r²SCAN gives Ti impurity at the Sigma 11 (113) symmetric tilt boundary about [1-10] in fcc Ir (replacing the least crowded iridium atom, one solute atom for every 0.86 nm²) (remark: this method missed its lab check) a solute segregation energy, referenced to a substitutional site in bulk Ir (negative values favour segregation) of 0.03 eV.